rev-vdW-DF2//r2SCAN+rVV10 gives the reaction O-Ni(EtCp)* + H2O → O-Ni(OH)* + EtCpH (co-reactant's ligand exchange; following O-H* + Ni(EtCp)2 → O-Ni(EtCp)* + EtCpH; the grafted Ni is bonded to one O and one OH of the surface) on hydroxylated (101) surface of α-cristobalite SiO₂, 4.9 OH nm⁻², all single silanols (surface supercell of 1.63 nm²) (remark: r2SCAN+rVV10 missed its lab check on barriers; a lower path may exist) an energy barrier measured from the adsorbed state of 1.39 eV, a ΔE‡ measured from the infinitely separated reactants of 0.64 eV, a ΔE‡_rev (adsorbed products) of 0.35 eV and a ΔE‡_overall, largest rise from any state to a subsequent one, desorption step included of 1.79 eV.